Computed values

Compound, Functional, Remark, Thermochemical threshold energy at 0 K [eV]
gas-phase dissociative electron attachment e⁻ + Mg(SiMe3)2 → Mg(SiMe3) + SiMe3⁻, ωB97M-V//ωB97X-D3(BJ), not checked against measurements, 1.45
gas-phase dissociative ionization e⁻ + ScCl2(OtBu) → ScCl2⁺ + OtBu + 2 e⁻, ωB97M-V//ωB97X-D3(BJ), not checked against measurements, 12.29
gas-phase dissociative electron attachment e⁻ + Ta(NtBu)(NH2) → Ta(NH2) + NtBu⁻, CCSD(T)//ωB97X-D3(BJ), not checked against measurements; spin-contaminated, 5.79
gas-phase dissociative electron attachment e⁻ + Ti(GeH3)(NMe2)3 → Ti(GeH3)(NMe2)2⁻ + NMe2, r2SCAN-D4//ωB97X-D3(BJ), not checked against measurements, 2.72